DFT results

We ran transition-state theory on rev-vdW-DF2//r2SCAN+rVV10 (no better than guessing on published processes) on the initial uptake of RuO4 after the inhibitor trichloro(propyl)silane (100 Pa; a full layer wherever it stays) on clean TiN(100) versus NH<sub>2</sub>/NH-terminated amorphous Si<sub>3</sub>N<sub>4</sub> (4.3 and 4.3 nm⁻², respectively) (precursor supplied at 10 Pa) (remark: this method missed its lab check on sticking probabilities; first steps on ideal surfaces, not a film's selectivity; one patch of a glass that a learned potential made; the slab has a lower form; this approach missed its lab check on selectivity; uptake on Si3N4 may be too low; uptake on TiN(100) may be too high) and found that its orders of magnitude in uptake-rate ratio, TiN(100) over Si<sub>3</sub>N<sub>4</sub>, at 150 °C is 12.5 and its orders of magnitude in uptake-rate ratio, TiN(100) over Si<sub>3</sub>N<sub>4</sub>, at 250 °C is 11.0.